First-principles data

- Ca2Ga2O2Se3 (P-3m1), at a temperature of 300 K: r2SCAN+rVV10 frequency below which phonons contribute 50% of κL 54 cm⁻¹, frequency below which phonons contribute 90% of κL 123 cm⁻¹
- MgSb2Te4 (R-3m), at 300 K: r2SCAN+rVV10 frequency below which phonons contribute 50% of κL 37 cm⁻¹, frequency below which phonons contribute 90% of κL 83 cm⁻¹
- Sr2CaF6 (Immm), at a temperature of 300 K: r²SCAN frequency below which phonons contribute 50% of κL 69 cm⁻¹, frequency below which phonons contribute 90% of κL 221 cm⁻¹
- La(SO4)Cl (P21/c), at a temperature of 300 K: r²SCAN frequency below which phonons contribute 50% of κL 52 cm⁻¹, frequency below which phonons contribute 90% of κL 219 cm⁻¹
- InAl4S7 (Pmn21), at 600 K: r²SCAN frequency below which phonons contribute 50% of κL 32 cm⁻¹, frequency below which phonons contribute 90% of κL 149 cm⁻¹
- barium manganese tantalate (P-3m1), at a temperature of 300 K: r2SCAN+U frequency below which phonons contribute 50% of κL 70 cm⁻¹, frequency below which phonons contribute 90% of κL 306 cm⁻¹
- cadmium metaarsenate (P-31m), at a temperature of 300 K: r²SCAN frequency below which phonons contribute 50% of κL 93 cm⁻¹, frequency below which phonons contribute 90% of κL 368 cm⁻¹
- copper trifluoride (P6322), at a temperature of 600 K: r²SCAN frequency below which phonons contribute 50% of κL 94 cm⁻¹, frequency below which phonons contribute 90% of κL 217 cm⁻¹